an O vacancy near the interface of amorphous Al2O3 on amorphous SiO2 (0.6 Å into the amorphous Al2O3 from interface 1, at a site bonded to 1 Al + 1 Si) was studied in HSE06 (remark: one site in one model; a lower structure may be missing; this method missed its lab check), where its (+2/0) charge transition level above the VBM of amorphous Al2O3 equals 2.65 eV, its depth of the (+2/0) defect level below the conduction band edge of amorphous Al2O3 equals 2.79 eV, its (+2/0) charge transition level above the VBM of amorphous SiO2 equals 3.17 eV and its depth of the (+2/0) defect level below the conduction band edge of amorphous SiO2 equals 4.30 eV.